Simulation summary

Compound & Symmetry & Case & Functional & Frequency below which heat is carried in 100 nm grains (50%) [cm-1] & Frequency below which heat is carried in 100 nm grains (90%) [cm-1] \\
\hline
BO$_{7}$PZn$_{3}$ & Cm & at T = 600 K & r²SCAN & 59 & 282 \\